First-principles data

Task: estimate the ωB97M-V//ωB97X-D3(BJ) result for gaseous RuI3⁺ (quintet, cation of: ruthenium triiodide) (remark: a ground state's spin is unsure).
Answer: quintet-to-triplet electronic energy change -0.07 eV

Q: What does r²SCAN-D4//ωB97X-D3(BJ) give for gaseous WClBr (name: bromochlorotungsten) (remark: a ground state's spin is unsure)?
A: The quintet-to-triplet electronic energy change is 0.67 eV.

Q: What does ωB97M-V//ωB97X-D3(BJ) give for gaseous MoCl2(NMe2)⁻ (quintet, anion of: dichloro(dimethylamido)molybdenum)?
A: The quintet-to-triplet electronic energy change is 0.37 eV.

Q: What does B2GP-PLYP-D3(BJ)//ωB97X-D3(BJ) give for gaseous MoCl(PMe3)2⁺ (quintet, cation of: chlorobis(trimethylphosphine)molybdenum)?
A: The quintet-to-triplet electronic energy change is 0.34 eV.

Task: estimate the B2GP-PLYP-D3(BJ)//ωB97X-D3(BJ) result for gaseous NbMe2⁻ (quintet, anion of: dimethylniobium) (remark: a ground state's spin is unsure).
Answer: quintet-to-triplet electronic energy change 0.10 eV

Q: What does B2GP-PLYP-D3(BJ)//ωB97X-D3(BJ) give for gaseous VCp (name: (cyclopentadienyl)vanadium) (remark: the triplet is spin-contaminated, so the true gap may differ much)?
A: The quintet-to-triplet electronic energy change is 0.32 eV.

Q: What does PBE0-D3(BJ)//ωB97X-D3(BJ) give for gaseous IrS⁺ (quintet, cation of: iridium monosulfide) (remark: the triplet is spin-contaminated, so the true gap may differ much)?
A: The quintet-to-triplet electronic energy change is 0.44 eV.

Q: What does PBE0-D3(BJ)//ωB97X-D3(BJ) give for gaseous FeCp⁻ (quintet, anion of: (cyclopentadienyl)iron) (remark: the triplet is spin-contaminated, so the true gap may differ much)?
A: The quintet-to-triplet electronic energy change is 0.53 eV.

Q: What does PBE0-D3(BJ)//ωB97X-D3(BJ) give for gaseous RuMeF (name: fluoro(methyl)ruthenium)?
A: The quintet-to-triplet electronic energy change is 0.40 eV.

Q: What does r²SCAN-D4//ωB97X-D3(BJ) give for gaseous ReO⁻ (quintet, anion of: rhenium monoxide) (remark: the triplet is spin-contaminated, so the true gap may differ much)?
A: The quintet-to-triplet electronic energy change is 0.26 eV.

Q: What does PBE0-D3(BJ)//ωB97X-D3(BJ) give for gaseous Mo(allyl)(CO)⁺ (quintet, cation of: (allyl)(carbonyl)molybdenum) (remark: a ground state's spin is unsure)?
A: The quintet-to-triplet electronic energy change is 0.03 eV.

Task: estimate the PBE0-D3(BJ)//ωB97X-D3(BJ) result for gaseous VH2⁻ (quintet, anion of: vanadium dihydride).
Answer: quintet-to-triplet electronic energy change 0.59 eV

Task: estimate the r²SCAN-D4//ωB97X-D3(BJ) result for gaseous NbMe (name: methylniobium) (remark: the triplet is spin-contaminated, so the true gap may differ much).
Answer: quintet-to-triplet electronic energy change 0.53 eV

Task: estimate the B2GP-PLYP-D3(BJ)//ωB97X-D3(BJ) result for gaseous NbH2⁻ (quintet, anion of: niobium dihydride) (remark: the triplet is spin-contaminated, so the true gap may differ much).
Answer: quintet-to-triplet electronic energy change 0.37 eV

Q: What does B2GP-PLYP-D3(BJ)//ωB97X-D3(BJ) give for gaseous V(OMe) (name: methoxovanadium) (remark: the triplet is spin-contaminated, so the true gap may differ much)?
A: The quintet-to-triplet electronic energy change is 0.41 eV.

Task: estimate the r²SCAN-D4//ωB97X-D3(BJ) result for gaseous Nb(SH) (name: (sulfanyl)niobium) (remark: the triplet is spin-contaminated, so the true gap may differ much).
Answer: quintet-to-triplet electronic energy change 0.59 eV

Q: What does PBE0-D3(BJ)//ωB97X-D3(BJ) give for gaseous Fe(PF3) (name: (trifluorophosphine)iron) (remark: the triplet is spin-contaminated, so the true gap may differ much; a ground state's spin is unsure)?
A: The quintet-to-triplet electronic energy change is 0.23 eV.

Task: estimate the ωB97M-V//ωB97X-D3(BJ) result for gaseous CoCl2(OH2)⁺ (quintet, cation of: aquadichlorocobalt) (remark: the triplet is spin-contaminated, so the true gap may differ much).
Answer: quintet-to-triplet electronic energy change 0.43 eV

Task: estimate the B2GP-PLYP-D3(BJ)//ωB97X-D3(BJ) result for gaseous Co(NH2)2⁺ (quintet, cation of: diamidocobalt) (remark: the triplet is spin-contaminated, so the true gap may differ much).
Answer: quintet-to-triplet electronic energy change 0.65 eV

Task: estimate the ωB97M-V//ωB97X-D3(BJ) result for gaseous RuF⁻ (quintet, anion of: ruthenium monofluoride) (remark: the triplet is spin-contaminated, so the true gap may differ much).
Answer: quintet-to-triplet electronic energy change 0.25 eV

Task: estimate the PBE0-D3(BJ)//ωB97X-D3(BJ) result for gaseous RuF2Cl⁺ (quintet, cation of: chlorodifluororuthenium) (remark: a ground state's spin is unsure).
Answer: quintet-to-triplet electronic energy change 0.14 eV

Q: What does ωB97M-V//ωB97X-D3(BJ) give for gaseous MoCl2(CO) (name: carbonyldichloromolybdenum) (remark: a ground state's spin is unsure)?
A: The quintet-to-triplet electronic energy change is 0.10 eV.

Q: What does ωB97M-V//ωB97X-D3(BJ) give for gaseous OsCl⁻ (quintet, anion of: osmium monochloride) (remark: the triplet is spin-contaminated, so the true gap may differ much)?
A: The quintet-to-triplet electronic energy change is 0.62 eV.

Task: estimate the PBE0-D3(BJ)//ωB97X-D3(BJ) result for gaseous Ru(O2CH)⁻ (quintet, anion of: (formato)ruthenium) (remark: the triplet is spin-contaminated, so the true gap may differ much).
Answer: quintet-to-triplet electronic energy change 0.38 eV